Calculations on Hf2ZrS2Se4 [#12] with DFT-LDA (remark: doubtful: it includes the strain energy of another functional's geometry) yield an E_form of -1.4 eV/atom.
Calculations on Au3Cu2In [#65] with DFT (PBEsol) yield an E_form of -0.1 eV/atom.
With r²SCAN+D3(BJ), we obtain for a sheet of BSe [Fmm2] (1 layer) an E_form of -0.2 eV/atom.
Calculations on Ta2Al [#140] with WC (remark: doubtful: it includes the strain energy of another functional's geometry) yield an E_form of -0.1 eV/atom. When Ta2Al (P42/mnm) is measured, the formation enthalpy is -34.2 kJ/mol (298 K, Knudsen effusion mass spectrometry).
With r2SCAN meta-GGA, we obtain for Sc6MnBi2 [#189] an E_form of -0.4 eV/atom.
With DFT (PBEsol), we obtain for Co4Ni3 [#176] an E_form of 0.0 eV/atom.
Calculations on Ru2NiAl3 [#123] with PET-OMat-S (machine-learned potential) yield an E_form of -0.7 eV/atom.
Calculations on a freestanding sheet of HfSTe [#156] (1-layer-thick film) with r²SCAN+D3(BJ) yield an E_form of -1.3 eV/atom.
Calculations on NaGeBiTe3 [#156] with DFT (PBEsol) yield an E_form of -0.4 eV/atom.
With r²SCAN+SOC, we obtain for VW [P4/nmm] (remark: doubtful: it includes the strain energy of another functional's geometry) an E_form of -0.1 eV/atom.
Calculations on a freestanding sheet of ordered Hf0.8Zr0.2S0.2Te1.8 [#8] (1-layer-thick film) with r²SCAN+D3(BJ)-ATM yield an E_form of -1.0 eV/atom.
Calculations on ordered CuFeCoSn0.5Ge1.5 [#25] with DFT (PBEsol) yield an E_form of -0.1 eV/atom.
With SevenNet-l3i5 (machine-learned potential), we obtain for CaZrNi2Sb2 [#160] an E_form of -0.7 eV/atom.
Calculations on PtPS [P213] with DFT (PBEsol) yield an E_form of -0.5 eV/atom.
Calculations on AuAg5Zn6 [#65] with DFT (PBEsol) yield an E_form of -0.1 eV/atom.
Calculations on V3CrSe8 [#166] with SCAN+rVV10 (remark: doubtful: it includes the strain energy of another functional's geometry) yield an E_form of -0.7 eV/atom.
With r²SCAN+rVV10, we obtain for Pd2Ge2S4TeSe [Cm] an E_form of -0.4 eV/atom.
With HSE06 hybrid DFT, we obtain for ordered Sr0.5Ca0.5UO4 [#10] (remark: doubtful: it includes the strain energy of another functional's geometry) an E_form of -3.4 eV/atom.
With SCAN, we obtain for RuAl2 [Fddd] (remark: doubtful: it includes the strain energy of another functional's geometry) an E_form of -0.9 eV/atom.
Calculations on TiMo2Ga2 [#127] with MACE-MPA-0 (machine-learned potential) yield an E_form of -0.2 eV/atom.
Calculations on Cd2SnO4 [#12] with DFT (PBEsol) yield an E_form of -1.3 eV/atom.
With PET-MAD-S 1.6+D3(BJ) (machine-learned potential), we obtain for Zn2HgIn3P3S3 [#8] an E_form of -0.6 eV/atom.
With mBEEF, we obtain for ordered Mg0.5Cd0.25Zn0.25Te [#160] (remark: doubtful: it includes the strain energy of another functional's geometry) an E_form of -0.8 eV/atom.
With PET-OMAD-S (machine-learned potential), we obtain for Pb3Sn3Se2Te4 [C2/m] an E_form of -0.4 eV/atom.
Calculations on YAu2Al2 [#139] with r2SCAN meta-GGA yield an E_form of -0.8 eV/atom.
With HSE06 hybrid DFT, we obtain for TaPtZn2 [#99] (remark: doubtful: it includes the strain energy of another functional's geometry) an E_form of -0.4 eV/atom.
Calculations on CaYS2 [#194] with DFT (PBEsol) yield an E_form of -2.1 eV/atom.
With r²SCAN+rVV10, we obtain for ZrW2Te6 [#162] an E_form of -0.2 eV/atom.
Calculations on Cs2SnBr4I2 [I4/mmm] with HSE06 hybrid DFT yield an E_form of -1.3 eV/atom.
Calculations on Li2WO4(IV) with DFT-LDA (remark: doubtful: it includes the strain energy of another functional's geometry) yield an E_form of -2.5 eV/atom. When Li2WO4 (hexagonal, R-3) is measured, the formation enthalpy is -1603.7 kJ/mol, or -2.3745 eV/atom (298 K).
Calculations on NbSnPb [#9] with DFT (PBEsol) yield an E_form of 0.0 eV/atom.
With MS-PBEl, we obtain for Ag4Pd2InSb [Immm] an E_form of -0.1 eV/atom.